First-principles data

TiPdPtIn (F$\bar{4}$3m) | HISS+SOC | computed band gap 0.00 eV
α-Ta$_2$C (P$\bar{3}$m1), (11$\bar{2}$0) in-plane biaxial strain of +0.8% | DFT-PBEsol | density of states within about 0.2 eV of the Fermi level 0.241 states/eV per atom | energy relative to the unstrained cell 3.023 meV/atom | mean in-plane stress, positive in tension 4.287 GPa
Ga$_4$NP$_3$ (P$\bar{4}$m2) | evGW@r2SCAN | computed band gap 1.51 eV
Fe6InPb5 (Imm2) | SOGGA11 | density of states within about 0.4 eV of the Fermi level 0.880 states/eV per atom | spin polarisation near the Fermi level -30.40 % | largest spin moment on one atom 2.234 μB | energy of mixing from FeIn and FePb in the P6/mmm structure -16.69 meV/atom
TiCr2 (Fd-3m), -3% biaxial strain in the (001) plane | HSEsol (remark: without LO-TO splitting) | highest zone-center phonon frequency 448 cm⁻¹
TaIrGe (F$\bar{4}$3m), (110) in-plane biaxial strain of +2% | DFT-PBEsol | static dielectric constant 26.7
AgLaF$_4$ (P4/mmm) | DFT (r2SCAN) | volume 15.9 Å³ per atom
ordered Cs$_{0.5}$Rb$_{0.5}$LiSe (P4mm) | hybrid DFT (HSE06) | computed band gap 3.22 eV
Zn2MgSeTeS (Cm, No. 8) | DFT (r2SCAN) | mean electron effective mass 0.16 electron masses
W4Se5Te3 (P3m1), +3% uniaxial strain along [1-100] | rVV10 | volume 23.6 Å³ per atom
MgHgSe2 (P-4m2), +3.6% biaxial strain in the (001) plane | WC | volume 27.8 Å³ per atom
Mg2Hg4SeS5 (Cm) | DFT-PBEsol (remark: doubtful: it relaxed to a cell whose proportions differ from the given one's by over 8%) | hole mass (harmonic mean over directions) 0.195 m_e | shear modulus (Hill average) 15.96 GPa | Young's modulus (Hill average) 43.80 GPa | highest zone-centre vibration of the computed cell 339.7 cm⁻¹ | energy of mixing from MgHg2S3 and MgHg2Se3 in the Imm2 structure 7.361 meV/atom | Poisson's ratio (Hill average) 0.372
Ga2MoVHf2 (P-4m2, No. 115) | DFT (r2SCAN) | density of states within about 0.2 eV of the Fermi level 0.578 states/eV per atom
zincblende InSb (F$\bar{4}$3m), +3.6% strain along [110], no Poisson relaxation | PET-MAD-S 1.6 (machine-learned potential) | lowest optical phonon at the zone centre (negative if imaginary) 163.2 cm⁻¹
CsAuF$_6$ (R$\bar{3}$m) | PBE0-1/3+SOC | computed band gap 6.46 eV
GeSb$_2$Se$_2$Te$_2$ (R$\bar{3}$m), (10$\bar{1}$0) in-plane biaxial strain of +2% | PET-OMat-S (machine-learned potential) | lowest optical phonon at the zone centre (negative if imaginary) -41.32 cm⁻¹
RbSnP (R3m) | hybrid DFT (HSE06) (remark: without LO-TO splitting) | highest zone-center phonon frequency 305 cm⁻¹
ordered Sn$_{0.1}$Ge$_{0.3}$Si$_{0.6}$ (Imm2), (100) in-plane biaxial strain of -1.5% | r2SCAN+rVV10 | volume 21.5 Å³ per atom
ordered MgZn$_{0.5}$Cd$_{0.5}$PtO$_4$ (Imm2), -0.5% uniaxial strain parallel to [010] | DFT (r2SCAN) | energy relative to the unstrained cell 0.200 meV/atom | uniaxial stress, positive in tension -1.103 GPa
Zr$_2$Cr$_3$Ir (R$\bar{3}$m) | hybrid DFT (HSE06) | density of states within about 0.2 eV of the Fermi level 0.702 states/eV per atom
Sr4Te3 (R-3m), at 0.5 GPa | LC-ωPBE | volume 40.0 Å³ per atom
CsKAuP (P2$_1$/m), external pressure of 2 GPa | DFT-PBEsol (remark: without LO-TO splitting) | highest zone-center phonon frequency 327 cm⁻¹
MoMn$_2$O$_6$ (P$\bar{3}$1m) | mTASK | net magnetic moment 0.89 μB per atom
ordered HfS$_{1.5}$Se$_{0.5}$ (Pm) | PET-MAD-S 1.6+D3(BJ) (machine-learned potential) (remark: without LO-TO splitting) | highest zone-center phonon frequency 320 cm⁻¹